* SnGe5Se5Te (space group P3m1), at 1.5 GPa: B3LYP (remark: doubtful: it relaxed to a cell whose proportions differ from the given one's by over 8%) calculated smallest valence-to-conduction band gap at the same k-point 1.620 eV
* Zn₄S₂SeTe (space group I-42m): PBE0 calculated electronic band gap 3.0 eV
* CdSiN₂ (space group I-42d): PET-MAD-S 1.6 (machine-learned potential) atomic volume 12 A^3/atom
* Ca3Ag2Ge (space group P4/mmm): hybrid DFT (HSE06) calculated electronic band gap 0.0 eV